Simulation summary

Task: estimate the DD-PBE0 on HSE06 geometries result for N on O's site in Si2N2O (space group Cmc21) (charge +1, spin 1, about Cs symmetry) (remark: such values missed their lab check; HSE06, which gave the structure, may spread the hole too far; not corrected for spin contamination).
Answer: electron spin dipole-dipole part of the fine-structure parameter D 42143 MHz and magnitude of the zero-field splitting parameter E (spin-spin contribution only) 177 MHz

Q: What does CCSD(T)//ωB97X-D3(BJ) give for the gas-phase DEA reaction CrF₄ + e⁻ → CrF₃ + F⁻ (remark: not checked against measurements; some of this molecule's thresholds have a large triples correction)?
A: The thermochemical threshold Eth(0 K) is 0.45 eV.

Q: What does ωB97M-V without VV10//ωB97X-D3(BJ) give for gaseous In(tBu)3 (name: tris(tert-butyl)indium)?
A: The molecular dipole moment is 0.16 D.

Task: estimate the PBEsol on r²SCAN geometries result for the (111) extrinsic stacking fault in AlAs (aluminum arsenide) (space group F4̄3m) (remark: not checked against measurements).
Answer: fault energy per unit area 15.2 mJ/m²

Q: What does rev-vdW-DF2 give for CH4 adsorbed on Si-terminated Mo5Si3(110) (remark: this method missed its lab check on binding energies)?
A: The harmonic Gibbs free energy of adsorption at 10 Pa and 200 °C is 0.64 eV, the harmonic Gibbs free energy of adsorption at 10 Pa and 300 °C is 0.79 eV and the harmonic Gibbs free energy of adsorption at 10 Pa and 400 °C is 0.94 eV.

Q: What does transition-state theory on HSE06-D3(BJ)//r²SCAN+rVV10 give for the reaction N-H* + Ru(EtCp)(NC4H4) → N-Ru(NC4H4)* + EtCpH (Ru(EtCp)(NC4H4) = (ethylcyclopentadienyl)(pyrrolyl)ruthenium) on a-Si₃N₄ with 4.3 NH₂/nm² and 4.3 NH/nm² (supercell area 1.16 nm², p_gas = 10 Pa) (remark: r2SCAN+rVV10 missed its lab check on sticking probabilities; a structure isn't fully relaxed; its edge-sharing tetrahedra may be unusually reactive; one patch of a glass that a learned potential made; the product can fall back, so it assumes a further step that takes 1 s; the slab has a lower form; with estimated vibrations)?
A: The log10 of the net rate per site in s⁻¹ at 150 °C, for this reaction in the absence of competing ones is -25.3, the log10 of the net rate per site in s⁻¹ at 250 °C, for this reaction in the absence of competing ones is -23.3, the log10 of the net rate per site in s⁻¹ at 350 °C, for this reaction in the absence of competing ones is -21.0 and the log10 of the net rate per site in s⁻¹ at 450 °C, for this reaction in the absence of competing ones is -17.8.

Q: What does ωB97M-V without VV10//ωB97X-D3(BJ) give for gaseous AlMe(SiMe3) (name: methyl(trimethylsilyl)aluminium)?
A: The molecular dipole moment is 0.46 D.

Task: estimate the r²SCAN + T-matrix and Boltzmann transport result for Sr_Si in 3C-SiC (charge state +2, 2 unpaired electrons, free-carrier scattering neglected) (remark: this method missed its lab check on dopants that give free carriers; the defect's scattering is probably a little low; leaves out scattering by the defect's spin or reorientation; may not be converged in the phonon mesh).
Answer: κ_lat(300 K) at a defect concentration of 1×10¹⁷ cm⁻³ 502 W/mK, κL at 300 K with 1 × 10¹⁸ defects/cm³ 480 W/mK, κph (T = 300 K, n_def = 1 × 10¹⁹ cm⁻³) 380 W/mK and lattice contribution to the thermal conductivity at 300 K with 1 × 10²⁰ defects per cm³ 179 W/mK

Task: estimate the r²SCAN+rVV10 result for wurtzite Al0.67Sc0.33N with Ca on 2.08% of the cation sites and Ti on 2.08% of the cation sites (stress-free, one quasi-random Al30Sc16TiCaN48 cell).
Answer: volume per cation 23.30 Å³, lattice parameter ratio c/a 1.521 and mean internal coordinate u 0.3971

Q: What does ωB97X-D3(BJ) give for gaseous As(SiH3)⁻ (doublet, anion of: (silyl)arsenic)?
A: The charge on the As atom from Hirshfeld population analysis (HPA) is -0.64 e, the net charge on the silyl ligand from Hirshfeld analysis is -0.37 e, the Hirshfeld spin population on the As atom is 0.87 and the Hirshfeld ρ_spin(SiH₃) is 0.13.

Task: estimate the LC-ωPBE-D3(BJ)/SMD//B3LYP-D4 result for the aqueous cleavage of the Ti-N bond of Ti(OOH)(OH)2-NHTi(OH)3 (a cluster model of titanium nitride in peroxide) by H3PO4 (3 further explicit waters, etchant at 1 mol/L, a path on which the metal first binds the new group) (remark: this method missed its lab check; the change with temperature is unreliable; the metal has fewer neighbors than in many solids, so may react far more easily than its film; the metal may hold too few waters; ωB97M-V's barriers on metals are below measured ones; forms with a further bridge, which can be much lower, were left out).
Answer: log₁₀(k_TST/s⁻¹) per bond (80 °C, [etchant] = 1 M) 7.5 and log₁₀(k_TST/s⁻¹) per bond (160 °C, [etchant] = 1 M) 6.5

Task: estimate the harmonic transition-state theory on r²SCAN+rVV10//rev-vdW-DF2 result for the reaction Ru(tmm)* → Ru(CH2C(CH)CH2)* + H* on Ru(0001) (tmm: trimethylenemethane) (remark: the same calculation in rev-vdW-DF2 missed its lab check on barriers).
Answer: log10(k1/s⁻¹), forward step, T = 200 °C 8.7, log10(k1/s⁻¹), forward step, T = 300 °C 9.4, log10(k1/s⁻¹), forward step, T = 400 °C 10.0 and log10 kb (s⁻¹ per site, unit coverages) at 300 °C 5.9

Task: estimate the HSE06 ΔSCF result for a Si atom (bonded to 4 O at 1.57 to 1.81 Å; 0.0 Å from the defect's centre; 4.0 Å into the amorphous SiO2 from the interface) at a Si dangling bond (backed by three O) (charge +1; 4.0 Å into the amorphous SiO2 from the interface) in a stack of SiO2 on Si0.75Ge0.25(110) strained to Si (remark: atoms' shifts narrowly missed their lab check; one small model of the interface; atoms move off their sites; the frozen core made Si's shifts 12% too large in test molecules; includes this model's interface dipole).
Answer: Si 2p binding energy shift referenced to the average in the interior of defect-free Si₀.₇₅Ge₀.₂₅ 5.21 eV

Task: estimate the r²SCAN on r²SCAN+rVV10 geometries result for a surface Cu atom (bonded to 9 Cu, and to Cl of the adsorbate; 0.1 Å above the adsorbate-free surface's top heavy atom) beside intact adsorbed AsCl3 on adsorbate-free Cu(111) (θ = 1.14 nm⁻²) (remark: at best metastable, as a reacted form is lower).
Answer: Bader atomic charge q(Cu) in the electronic ground state 0.11 e and final-state Bader charge of Cu, including the core-hole charge 0.61 e

Task: estimate the optB88-vdW//rev-vdW-DF2 result for the reaction of adsorbed NbI with adsorbed H to give adsorbed Nb and adsorbed HI on the Si-terminated (101̄2) surface of NbSi₂ (remark: this method puts whole depositions too far uphill; the surface itself rearranges).
Answer: ΔE_rxn (species adsorbed separately) 2.42 eV

Task: estimate the DFT-r2SCAN result for wurtzite GaN with Zn on 25% of the cation sites and Nb on 12.5% of the cation sites (stress-free, one quasi-random Ga30Zn12Nb6N48 cell) (remark: not checked against measurements).
Answer: cell parameter a 3.241 Å and c-axis lattice constant 5.230 Å

Q: What does RPBE//rev-vdW-DF2 give for the surface reaction CH₃CHCH₂* → CH₃CCH₂* + H* on the Ni-terminated δ-Ni₂Si(100) surface (axes b < a < c) (remark: not checked against measurements)?
A: The ΔE_rxn (species adsorbed separately) is 0.75 eV.

Task: estimate the RPBE//rev-vdW-DF2 result for the reaction CH3CHO* → CH3CO* + H* on Si-terminated IrSi(011) (axes b < a < c) (remark: not checked against measurements).
Answer: ΔE_rxn (species adsorbed separately) -0.09 eV

Task: estimate the DFT (LDA) result for rutile TiO2 ((101) film at +3% biaxial strain, space group P1, the ideal rutile cell's axes, single domain at 0 K and fixed strain) (remark: the same calculation in r2SCAN+rVV10 missed its lab check; undoped rutile TiO2 comes out much too soft).
Answer: isotropic average of the static dielectric tensor 289, static dielectric constant perpendicular to the film 254, static εr (E ∥ a) 196, total (electronic + ionic) dielectric constant along b 174 and c-axis static κ 496

Q: What does LAK on r²SCAN geometries give for a Ga atom (bonded to 4 O; 3.95 Å from the defect) at an O vacancy holding two H (charge 0; as two H on metals; the missing O was bonded to 1 In and 3 Ga; nearest metals Ga at 2.1 Å, Ga at 2.1 Å, In at 2.3 Å, Ga at 2.8 Å and In at 3.5 Å) in a-In-Ga-O (cation ratio In:Ga = 1:5) (remark: such values missed their lab check; a learned potential made the glass)?
A: The C_Q (e²qQ/h) of ⁷¹Ga is -18.8 MHz.

Task: estimate the a mean-field microkinetic model on rev-vdW-DF2 (worse than guessing on published processes) result for thermal ALD of TiAl on Al-terminated γ-TiAl(110) from Ti(N(CH3)2)3Cp, then AlH(CH3)2 (doses: 10 Pa for 2 s then 100 Pa for 10 s, with 5 s purges) (remark: this model missed its lab check; the model has no sink for the precursor's carbon, so any that stays limits growth; the cycles deposit an excess of the co-reactant's metal, with solid C favoured; the co-reactant alone keeps depositing its own metal).
Answer: net per-cycle Al growth at 400 °C 72 atoms/nm² and net per-cycle Ti growth at 400 °C 0.00 atoms/nm²

Q: What does ωB97M-V//ωB97X-D3(BJ) give for the fragmentation of gaseous GaCl₂(PH₃)⁺ to GaCl(PH₃)⁺ and a neutral Cl atom (remark: not checked against measurements)?
A: The E_diss at 0 K is 3.91 eV.

Task: estimate the RPBE//r²SCAN+rVV10 result for the reaction SiH2Cl* + H* → SiH2* + HCl(g) (elimination from an adsorbed fragment; the group's Cl leaves with the other site's H) at two neighbouring atoms of a step's edge (Si-SiH2Cl and Si-H) on otherwise H-terminated Si(001)-(2×1) with nonrebonded SB steps (4.73 nm² surface cell) (remark: not checked against measurements; a lower path may exist; the path's product lies well above the lowest).
Answer: activation energy of the reverse reaction starting from the adsorbed products 0.12 eV and overall activation energy, largest rise from any state to a later one, with desorption included 2.68 eV

Task: estimate the r²SCAN+rVV10 result for Al-doped antipolar orthorhombic Pbca HfO₂ with 6.25% Al on the cation sites and 1.56% charge-compensating O vacancies on the O sites (epitaxially strained to the (111) plane of the polar phase at -2% biaxial strain, in its own lowest-energy orientation, single Hf₃₀Al₂O₆₃ SQS).
Answer: average Bader charge of Al 2.60 e, average Bader charge of Hf 2.72 e and average Bader charge of O -1.38 e

Q: What does PBEsol with a finer k-mesh on r²SCAN+rVV10 geometries give for a shorted capacitor of wurtzite Al0.67Sc0.33N (0001) between Ti-ended TiN(111) electrodes (8 cation planes thick, ordered alloy with zigzag chains of the rarer cation, rock-salt TiN strained to fit the film, abrupt single-domain model, with 1/3 N removed for each outermost cation at its top interface) (remark: not checked against measurements; the electrode is strained by up to 5.6%)?
A: The energy difference between polarization states (up minus down) is -0.01 J/m².

Q: What does ωB97M-V/SMD//B3LYP-D4 give for the aqueous cleavage of the Si-N bond of Si(OH)3-NH2 (a cluster model of silicon nitride) by water (6 further explicit waters, in pure water, associative path) (remark: this method missed its lab check; in ωB97M-V/SMD it lies below a neighboring minimum, so is no barrier from that side)?
A: The Gibbs energy ΔG of transition state 2 (transfer of hydrogen) relative to the infinitely separated reactants at 25 °C is 46.8 kJ mol⁻¹ and the ΔG‡ of TS3 (step with 2 H transfers) with respect to the separated reactants at 25 °C is 45.9 kJ mol⁻¹.

Q: What does r²SCAN-D4//ωB97X-D3(BJ) give for the gas-phase dissociation ZrCl2(NMe2)2 → ZrCl(NMe2)2 + Cl (remark: not checked against measurements)?
A: The ΔE_diss(0 K) is 5.20 eV.

Q: What does HSE06 (partly with r²SCAN force constants) + T-matrix and Boltzmann transport give for a vacancy on P's site in zinc-blende InP (space group F-43m) (charge +3, no free-carrier scattering, 1e20 defects/cm³) (remark: the same calculation in r2SCAN missed its lab check on dopants that give free carriers; the defect's scattering is probably a little low; a lower structure may have been missed; this charge state may not be the stable one)?
A: The reduction in lattice thermal conductivity at 300 K is 76 % and the additional thermal resistivity at 300 K is 44 m K/kW.

Task: estimate the HSE06 (relaxed in HSE06) result for interstitial hydrogen in amorphous indium gallium zinc oxide (In:Ga:Zn = 4:1:1) (mean value over the sites) (remark: a learned potential made the glass; not checked against measurements; the RPA puts such levels lower in energy).
Answer: (+1/-1) CTL below the CBM (hydridic H only at charge -1) -1.07 eV

Q: What does r²SCAN+rVV10//rev-vdW-DF2 give for the reaction Al(acac)(CH3)2* → Al(CH3)2* + acac* on Al/Sc-terminated Al3Sc(111) (acac: acetylacetonate) (remark: the same calculation in rev-vdW-DF2 missed its lab check; an earlier saddle may be higher)?
A: The activation energy from the adsorbed reactant is 0.36 eV and the apparent activation energy relative to the gas-phase reactant is -1.24 eV.

Task: estimate the B2GP-PLYP-D3(BJ)//ωB97X-D3(BJ) result for gaseous Mo(NMe2)3 (name: tris(dimethylamido)molybdenum) (remark: not checked against measurements; a ground state's spin is unsure).
Answer: adiabatic ionization energy 5.49 eV

Q: What does DFT-r2SCAN give for an O atom (bonded to 3 In and 1 Ga; 2.86 Å from the defect) at an O vacancy holding two H (charge 0; as two H on metals; the missing O was bonded to 2 In and 1 Ga; nearest metals Ga at 1.8 Å, In at 2.3 Å, Zn at 2.8 Å, In at 2.9 Å and Zn at 3.5 Å) in amorphous InGaZnO₄ quenched at 270 K/ps (remark: such values missed their lab check; a learned potential made the glass; includes a lasting rearrangement of the glass)?
A: The ¹⁷O quadrupolar coupling constant C_Q is -1.80 MHz and the electric field gradient asymmetry parameter is 0.26.